formula; symmetry; system; functional; remark; result; lab value
MoSTe; No. 164; N_S, biaxially strained by -0.8% in the ordered crystal's own (0001) plane, 1 out of 8; DFT-LDA; doubtful: it includes the strain energy of another functional's geometry; ΔE_sub 1.40 eV; -
WMoRu6; No. 187; Ag_Ru (site 1 of 2), doped with 8.33% silver; LAK; -; D(E) averaged from about 0.4 eV below to about 0.4 eV above E_F 0.767 states/eV per atom; -
Mg2ClBr3; No. 10; -; PBE+D3(BJ); doubtful; m_h* (harmonic average over directions) 1.596 m0; -
Mg3S2Se; No. 164; P_Se, on 1 of 4 sublattice sites; RPBE; doubtful: the moment doesn't fit the electron count, so bands are partly filled on this k-mesh; "cell spin magnetic moment 0.564 Bohr magnetons; largest on-site spin moment 0.132 Bohr magnetons"; -
TaMoGe2Si2 (100) surface; No. 12; 8.1 Å thick; DFT (PBE); -; vacuum work function 4.10 eV; -
disodium selenide; -; (110) thin film, ≈10 Å thick, Na → Li substitution at the outermost Na sites; DFT (PBE); -; electron affinity (EA) 2.98 eV; -
Al2PSb (11-20) surface; No. 156; 6.1 Å thick; DFT (PBEsol); -; IP 5.11 eV; -
normal spinel dimagnesium titanate; -; Vac_Ti×, 28-site supercell, all Δμ = 0 relative to the elemental phases; SevenNet-0+D3(BJ) (machine-learned potential); -; ΔE_f 15.74 eV; -
TiIn (110) surface; No. 123; 10.5 Å thick; DFT (PBEsol); -; D(E) averaged from about 0.2 eV below to about 0.2 eV above E_F 0.989 states/eV per atom; -
CSi3; No. 115; P_Si (next to 2 C), on 1 of 24 sublattice sites; GFN1-xTB (tight binding); -; D(E) averaged from about 0.4 eV below to about 0.4 eV above E_F 0.120 states/eV per atom; -
GeAlAsSe; P4/mmm; neutral As-on-Se antisite, 32-atom cell; DFT (PBE); -; "average outward breathing displacement of the defect's nearest neighbours -0.065 Å; maximum displacement of a host atom from its unrelaxed position 0.073 Å"; -
Pt3PdSi2; C222; neutral Pt vacancy (site 2 of 3), 24-atom cell; DFT-LDA; -; D(E) averaged from about 0.4 eV below to about 0.4 eV above E_F 0.347 states/eV per atom; -
layered hexagonal aluminium nitride (11-20) surface; No. 194; 9.9 Å thick; r²SCAN+D3(BJ); -; electron affinity (EA) 2.21 eV; AlN (P63mc): electron affinity 1.9 eV
alpha-quartz silicon(IV) oxide; -; -; MS2; doubtful: it includes the strain energy of another functional's geometry; E_form -2.92 eV/atom; formation enthalpy -910.9 kJ/mol (low quartz (α-quartz), 298 K)
Fe2P-type Pd2Ge (10-10) surface; -; 5.8 Å thick; DFT-LDA; -; "mean distance to the closest neighbouring atom 2.465 Å; height difference between the highest and lowest nuclei in the film 4.158 Å; shortest interatomic contact 2.453 Å"; -
Zn2SiGeP4; I-4; -; DFT (PBE); -; bulk modulus K 79 GPa; -
HfSn3O8; No. 47; Ga_Sn (site 2 of 3), on 1 of 6 sublattice sites; DFT-LDA; doubtful; "cell spin magnetic moment 0.323 Bohr magnetons; largest on-site spin moment 0.031 Bohr magnetons"; -
hexagonal cadmium(II) telluride (10-10) surface; -; 4.0 Å thick; PW91; doubtful: it includes the strain energy of another functional's geometry; surface energy σ 0.23 J/m^2; -
Mg3VN3; No. 63; -; DFT (PBEsol); -; "lattice constant a 7.744 Å; length of lattice vector b 9.606 Å; length of lattice vector c 4.441 Å"; -
In2H2Cl3F; Fmmm; -; PET-MAD-S 1.6 (machine-learned potential); -; E_form -0.95 eV/atom; -
thenardite (anhydrous sodium sulfate); -; Cl_O, on 1 of 16 sublattice sites; DFT (r2SCAN); -; "cell spin magnetic moment 1 Bohr magnetons; largest on-site spin moment 0.128 Bohr magnetons"; -
InGaAl3As5; Imm2; (100) surface, 8.1 Å film; PBEsol+D3(BJ); doubtful: it includes the strain energy of another functional's geometry; surface energy σ 1.00 J/m^2; -
HfSnS2Se2; No. 6; -; PET-OMat-S+D3(BJ) (machine-learned potential); without LO-TO splitting; highest phonon wavenumber at q = 0 (without LO–TO splitting) 312 cm⁻¹; -
InAlPSb; No. 160; -; DFT (PBEsol); -; D(E) averaged from about 0.2 eV below to about 0.2 eV above E_F 0.079 states/eV per atom; -
In4AlGa3O12; No. 146; -; MACE-MPA-0 (machine-learned potential); doubtful: the cell and its end members may not have kept one structure; alloy formation enthalpy from the R3c parent compounds InAlO3 and InGaO3 2.731 meV/atom; -
Al5PAs3Sb (010) surface; No. 8; 8.1 Å thick; DFT (r2SCAN); -; IP 5.59 eV; -
HfZrS4; No. 10; isolated sheet, 1 monolayer; optB88-vdW; -; cleaving energy 0.42 J/m^2; -
bismuth arsenide (11-20) surface; No. 160; 4.2 Å thick; DFT (PBEsol); -; vacuum work function 4.23 eV; -
Fe2TeSe3; No. 6; -; PET-OMat-S (machine-learned potential); -; E_form -0.29 eV/atom; -
PtPd2NiSi2; No. 115; Au_Pt, on 1 of 4 sublattice sites; PET-OMat-S (machine-learned potential); -; ΔE_sub 1.35 eV; -
PdTaNbS6; No. 8; -; r²SCAN+D3(BJ); -; "lattice constant a 11.80 Å; length of lattice vector b 3.276 Å; length of lattice vector c 9.947 Å"; -
MnZn (110) surface; No. 221; 6.2 Å thick; DFT (PBEsol); -; total magnetic moment per atom 1.65 μB per atom; -